Simulation summary

According to transition-state theory on r2SCAN+rVV10, the reaction O-H* + Mo(PhEt)2 → O-Mo(PhEt)(PhEt·H)* (Mo(PhEt)2 = bis(ethylbenzene)molybdenum) at a full inhibitor layer of trimethoxy(propyl)silane (bound by Si(nPr)(OMe)3 + H* → SiC5H13O2* + CH4O; 2.8 per nm²) on amorphous SiO2 with 4.1 OH/nm² (1.45 nm² surface unit cell, gas-phase pressure of 10 Pa) (remark: not checked against measurements; an unconfirmed saddle; one patch of a glass that a learned potential made; the product can fall back, so it assumes a further step that takes 1 s; the slab has a lower form; with estimated vibrations) has a lg(r_net / s⁻¹) per site, competing pathways excluded, T = 150 °C of -44.9, a lg(r_net / s⁻¹) per site, competing pathways excluded, T = 250 °C of -39.3 and a lg(r_net / s⁻¹) per site, competing pathways excluded, T = 350 °C of -35.5.

According to ωB97M-V//ωB97X-D3(BJ), the gas-phase dissociative ionization e⁻ + InMe2I → InMeI + CH3⁺ + 2 e⁻ (remark: not checked against measurements) has a thermodynamic threshold energy at 0 K of 12.40 eV.

At the r²SCAN level, an O atom (bonded to 2 In and 2 Zn; 3.58 Å from the defect) at an O vacancy (charge 0; the missing O was bonded to 1 Ga and 2 Zn; nearest metals Ga at 1.4 Å, Zn at 1.8 Å, Zn at 1.9 Å, Ga at 2.9 Å and Ga at 3.0 Å) in amorphous InGaZnO4 (cooled at 3 K/ps) (remark: not checked against measurements; a learned potential made the glass; with the core hole its sign may differ) shows an initial-state O 1s core-level binding energy shift relative to the O average in the defect-free film of 0.06 eV and an initial-state O 1s core-level shift (CLS) from the same atom's binding energy in the pristine structure of -0.09 eV.

At the HSE06 level, a nearest-neighbor C_{O}–C_{O} pair in HfO2 (Pca21, orthorhombic) (energetically preferred configuration in each charge state) (remark: not checked against measurements) shows a ΔE^f (q = +2, E_F = E_v, hydrostatic, ΔV/V_0 = -1.5%) of 178 meV, a ΔE^f (q = +2, E_F = E_v, hydrostatic, ΔV/V_0 = +1.5%) of -188 meV, a change in defect formation energy at -2% biaxial strain in the (001) plane for charge state +2, with the Fermi level at the VBM of 664 meV, a change in defect formation energy at +2% biaxial strain in the (001) plane for charge state +2, with the Fermi level at the VBM of -690 meV, a ΔE^f (q = +2, E_F = E_v, σ ∥ [100], ε = -1%) of 129 meV and a ΔE^f (q = +2, E_F = E_v, σ ∥ [100], ε = +1%) of -137 meV.

According to ωB97M-V//ωB97X-D3(BJ), gaseous IrS2 (name: iridium disulfide) (remark: spin-contaminated; lacks the spin-orbit correction) has a ΔE_relax (anion, neutral geometry → anion geometry) of -0.40 eV.

According to r2SCAN+rVV10, Mg in place of Al paired with Hf in place of Al at the 180° domain wall on (10-10) in wurtzite AlN (the zigzag inversion boundary IDB*, charge 0, defect at (0.333, 0.667, 0) and (-0.667, -0.333, 0) of the non-polar parent's cell, one defect per 93 Å² of wall) has a smallest Hf bond length, lower-energy domain of 1.97 Å and a Bader charge of Hf in its preferred domain of 2.32 e.

According to transition-state theory on r2SCAN+rVV10 with rev-vdW-DF2's prefactor, a single oxygen adatom on the clean (001) face of tetragonal W2N isostructural with β-Mo2N (remark: this method missed its lab check on barriers; the slab's magnetism may be an artefact; the surface is metastable, as it has a lower form) has a jump rate per path in the next-easiest direction after the easiest at 25 °C of 4.4 s⁻¹, a jump rate per path in the next-easiest direction after the easiest at 100 °C of 1100 s⁻¹, a jump rate per path in the next-easiest direction after the easiest at 250 °C of 650000 s⁻¹ and a jump rate per path in the next-easiest direction after the easiest at 400 °C of 2.2e+07 s⁻¹.

At the rev-vdW-DF2//r2SCAN+rVV10 level, the removal of one surface atom as SiF4(g) on initially clean β-Si3N4(10-10) with 2.3 N/nm² replaced by F (3 F per N) (simulation cell with a 1.32 nm² cross-section parallel to the surface) (remark: not checked against measurements; a rebuilt layer, which a real surface needn't reach; an upper bound) shows an energy of removal at the most favourable site found, using surface ligands where any are needed of 8.93 eV.

According to r²SCAN, CaAg2 (Imma) (r2SCAN structure, axes a < b < c) has an average Fermi velocity of 8.57 ×10⁵ m/s.

At the r²SCAN level, an O atom (neighbours Ga at 1.82 Å (which has 4 O), Ga at 1.83 Å (4 O), In at 2.20 Å (6 O)) in amorphous In-Ga-Zn oxide (In:Ga:Zn = 4:2:3) (defect-free, quenched sample 3) (remark: not checked against measurements; a learned potential made the glass) shows an initial-state O 1s core-level binding energy shift relative to the O average in the defect-free film of -0.41 eV.

At the r2SCAN+rVV10 level, tetragonal P42/nmc Hf0.5Zr0.5O2 with La and Ta substituting 6.25% and 6.25% of the cations, respectively (film constrained in plane to the (001) net of the polar phase, biaxially strained by -2%, own lowest-energy orientation, alloy modeled by one Hf14Zr14La2Ta2O64 SQS) shows an effective coordination number of tantalum of 4.7, a mean bond length at Ta sites of 1.942 Å, an effective coordination number of oxygen of 3.2 and a mean bond length at O sites of 2.134 Å.

At the RPBE level, Ni diffusion along the Σ7 (321)[-111] symmetric tilt grain boundary in bcc W (remark: the same calculation in r2SCAN missed its lab check) shows a segregation energy relative to the most stable site in bulk W (negative = favourable) of -1.23 eV.

At the RPBE level, RuAl (Pm-3m, cubic) (tensile loading in the [110] direction, uniaxial stress state) (remark: past the first instability in r2SCAN) shows a true stress at 17.5% elongation of 29.9 GPa, a true stress at 20% elongation of 31.5 GPa, a true stress at 22.5% elongation of 32.5 GPa, a true stress at 25% elongation of 32.9 GPa, a true stress at 27.5% elongation of 32.9 GPa and a true stress at 30% elongation of 32.4 GPa.

At the rev-vdW-DF2 level, Al(C2H5) adsorbed on Al-terminated θ-CuAl2(001) (remark: this method missed its lab check) shows a formation energy with Al(s), CH4(g) and H2(g) as reference states of 1.13 eV.

According to rev-vdW-DF2 on r2SCAN+rVV10 geometries, one Rh atom on free-standing pristine monolayer 1T-ZrS2 (remark: the same calculation in r2SCAN+rVV10 missed its lab check) has a binding strength at the deepest site, measured from the isolated atom (positive if bound) of 4.96 eV.

At the LDA on r2SCAN+rVV10 geometries level, the 180° DW on (21-30) in wurtzite-type AlN (IDB* inversion domain boundary, kinks every 2½ unit cells, wall step by motion of these kinks, biaxial strain of +4% normal to the c axis) (remark: not checked against measurements) shows a domain wall energy of 239 mJ/m² and a barrier to domain-wall propagation by one step, whole wall moving together of 117.2 mJ/m².

At the HSE06-D3(BJ)//r2SCAN+rVV10 level, the etch step PF3(g) → F (on 1 Al) + PF2 (on 1 Al and 1 O) (PF3 breaking its P-F bond) on pristine α-Al2O3(0001) (computational cell spanning 1.37 nm² in the surface plane) shows a theoretical thin-slab energy gap before the reaction step, taking surface states into account of 6.16 eV, a pre-reaction highest occupied energy level of the slab with respect to vacuum of -7.43 eV, a vacuum-referenced lowest unoccupied eigenvalue of the slab prior to the step of -1.28 eV, a theoretical thin-slab bandgap (transition state, surface states included) of 5.11 eV and a theoretical E_gap (thin slab, incl. surface states, products adsorbed) of 6.18 eV.

At the RPBE//r2SCAN+rVV10 level, a neutral Zn atom on Ga's site in clean GaN(000-1) with a 2×2 Ga-adatom reconstruction (cell cross-section 1.05 nm² parallel to the surface) (remark: r2SCAN+rVV10 missed its lab check; may include the trapping of the dopant's carrier; the polar slab has an unscreened field) shows a segregation energy from the sixth atomic layer to an adatom's place (negative if favourable) of -1.55 eV, an E_seg (layer 6 → layer 2), negative if favorable of -0.74 eV and a fourth-layer segregation energy, referenced to the sixth layer, negative if favourable of -0.06 eV.

At the HSE06-D3(BJ) on r2SCAN+rVV10 geometries level, single-layer MoS2 stacked on polar single-layer CuBiP2S6 (cells: 2×2 on 1×1, strained to fit: polar layer, polar-layer dipole: from away (initial) to toward MoS2 (final)) (remark: not checked against measurements; probably too large, from the D3 term) shows a change in areal energy density of -3.28 meV/Å^2.

At the ωB97M-V//ωB97X-D3(BJ) level, the gas-phase dissociative electron attachment e⁻ + InMe2(NEtMe) → InMe(NEtMe) + CH3⁻ (remark: not checked against measurements) shows a thermodynamic threshold energy at 0 K of 2.70 eV.

According to HSE06 (partly with r2SCAN force constants) + T-matrix and Boltzmann transport, the point defect Na_{Ga} in zinc-blende GaP (F-43m, cubic) ([defect] = 1×10²⁰ cm⁻³, q = -2, ignoring scattering from mobile carriers) (remark: the same calculation in r2SCAN missed its lab check on dopants that give free carriers; the defect's scattering is probably a little low) has an average phonon-defect scattering rate at 0.5 THz due to force-constant changes only of 0.049 ns⁻¹, an average phonon-defect scattering rate at 1 THz due to force-constant changes only of 1.1 ns⁻¹, an average phonon-defect scattering rate at 1.5 THz due to force-constant changes only of 38 ns⁻¹, an average phonon-defect scattering rate at 2 THz due to force-constant changes only of 73 ns⁻¹ and an average phonon-defect scattering rate at 3 THz due to force-constant changes only of 86 ns⁻¹.

At the HSE06 on r2SCAN geometries level, an O atom (bonded to 1 In, 2 Ga and 1 Zn at 1.81 to 2.32 Å) in amorphous In-Ga-Zn oxide (In:Ga:Zn = 1:3:6) (defect-free, quenched sample 2) (remark: such values missed their lab check; a learned potential made the glass) shows a ¹⁷O QCC (C_Q) of -4.42 MHz.

According to harmonic transition-state theory on rev-vdW-DF2, the reaction Ir(hfac)(CO)2* + O* → Ir(hfac)(CO)* + CO2* on Ir(111) (hfac: hexafluoroacetylacetonate) (remark: this method missed its lab check on barriers) has a log10(k_f/s⁻¹) at 200 °C, per site at unit coverages of -3.4, a log10(k_f/s⁻¹) at 300 °C, per site at unit coverages of -0.6, a log10(k_f/s⁻¹) at 400 °C, per site at unit coverages of 1.5 and a log₁₀(k_−1/s⁻¹), reverse step, per site with θ = 1 for each reacting adsorbate, T = 300 °C of 2.6.

At the ωB97X-D3(BJ) level, gaseous Zn(SiH3) (name: (silyl)zinc) shows an interatomic distance d(Zn-Si) of 2.486 Å.

At the r2SCAN+rVV10//rev-vdW-DF2 level, AlCl adlayer on the Mo(110) surface (1.12 nm² of surface per periodic cell) (remark: not checked against measurements) shows a mean adsorption energy (per adsorbate, negative for favorable adsorption) at a surface density of 13.4 nm⁻² of -2.74 eV.

At the transition-state theory on ωB97M-V//r2SCAN+rVV10 level, the reaction O-H* + HfCl4 → O-HfCl3* + HCl on amorphous Si2N2O with 1.7 NH2, 3.4 OH and 3.4 NH per nm² (1.18 nm² cell, gas at 10 Pa) (remark: r2SCAN+rVV10 missed its lab check on sticking probabilities; its edge-sharing tetrahedra may be unusually reactive; one patch of a glass that a learned potential made; the saddle may be that of another motion; the slab has a lower form) shows a log10 of the reaction probability at 250 °C of 0.0.

At the B2GP-PLYP-D3(BJ)//ωB97X-D3(BJ) level, the gas-phase fragmentation of Hf(OH) into atomic hafnium and OH (remark: not checked against measurements; an atom's spin-orbit lowering may be too small) shows a 0 K bond dissociation energy of 5.68 eV.

According to r2SCAN+rVV10, the reaction Ru(tmm)(CO)3 → C7H5O3Ru* + H* (by C-H scission; Ru(tmm)(CO)3 = tricarbonyl(trimethylenemethane)ruthenium) at a full inhibitor layer of aniline (bound by aniline → C6H6N* + ½ H2; 2.0 per nm²), less one molecule per cell, on clean Co(0001) (cell footprint 1.47 nm²) (remark: other bonds change too; the inhibitors move aside, over an unknown barrier) has a net Bader charge of the reacting Co atom at the TS of 0.08 e, a net Bader charge of the reacting C atom at the TS of -0.43 e and a net Bader charge of the reacting H atom at the TS of -0.10 e.

According to RPBE//r2SCAN+rVV10, the reaction Cl* + H* → HCl(g) (recombinative desorption) at two neighbouring atoms of a step's edge (Ge-Cl and Ge-H) on stepped Si(001)-(2×1) with nonrebonded SB steps, H-terminated except at the reaction site (cell cross-section 4.73 nm² parallel to the surface) (remark: not checked against measurements; a state with two lone dangling bonds may have a lower, spin-polarized form) has a reaction energy ΔE before by-product desorption, products adsorbed of 1.85 eV.

At the LDA on r2SCAN+rVV10 geometries level, a free-standing (111) film of 5 cation layers cut from polar orthorhombic (Pca21) Hf0.5Zr0.5O2 (polar axis c, Hf and Zr in alternate planes, with 2 H2O taken up on each face per 45 Å² cell) (remark: not checked against measurements; includes the effect of the field from its faces' net charge) shows a surface excess energy per unit area relative to the parent crystal and gaseous H2O at 0 K, averaged over both sides of 0.303 J/m^2 and an excess energy over the bulk monoclinic (P21/c) polymorph and free H2O molecules at 0 K of 129.1 meV per cation.

At the PBE0-D3(BJ)//ωB97X-D3(BJ) level, gas-phase As(O)H2 fragmenting into AsH2 and atomic oxygen (remark: not checked against measurements) shows a 0 K bond dissociation energy of 3.31 eV.

At the HSE06 on r2SCAN geometries level, InP (F-43m) with Mg replacing 3.7% of the In atoms (7.3×10²⁰ cm⁻³) (ordered neutral dopants, r2SCAN+rVV10 lattice parameters of the pristine host, spin-orbit coupling neglected) (remark: not checked against measurements) shows a number of valence-band holes per acceptor of 1 and a theoretical undoped host band gap of 1.401 eV.